First-principles data

RPBE//rev-vdW-DF2 predicts that MoH2Cp2 adsorbed on Mo(110) (remark: the same calculation in rev-vdW-DF2 missed its lab check; some starts fell apart, so it may be short-lived) has a binding energy to the surface (negative if bound) of -0.87 eV and a formation energy with Mo(s), CH4(g) and H2(g) as reference states of 12.24 eV.
HSE06-D3//r²SCAN+rVV10 gives BMe3 adsorbed on α-quartz SiO2(0001) with 9.7 geminal silanols per nm² (molecular adsorption, coverage 0.70 nm⁻²) (remark: the same calculation in r2SCAN+rVV10 missed its lab check) a ΔE_ads (negative means binding) of -0.35 eV.
rev-vdW-DF2//r²SCAN+rVV10 predicts that GaCl3/Ge(100)-p(2×2), clean surface with buckled dimers (molecular adsorption, coverage 0.78 nm⁻²) (remark: the same calculation in r2SCAN+rVV10 missed its lab check; counts from the monomer, though the vapour can be largely dimers) has a ΔE_ads (negative means binding) of -1.99 eV.
RPBE-D3//r²SCAN+rVV10 predicts that SiI4 adsorbed on the clean α-Al2O3(0001) surface (molecular adsorption, coverage 0.73 nm⁻²) (remark: not checked against measurements; at best metastable, as a reacted form is lower in r2SCAN+rVV10) has a ΔE_ads (negative means binding) of -1.00 eV.